DFT results

Within r2SCAN+rVV10, Cu2NiWS6 [P63/mmc] (remark: the magnetic order is undecided) is found to have a maximum local magnetic moment of 1.08 μ_B, a spontaneous magnetization of 0.00 T and an absolute spin polarisation at the Fermi level of 0.00 %. Er2LuC2 [C2/m] was studied in r²SCAN (remark: 4f moments left out; the magnetic order is undecided), where its maximum local magnetic moment equals 0.06 μ_B, its spontaneous magnetization equals 0.12 T and its absolute spin polarisation at the Fermi level equals 51 %.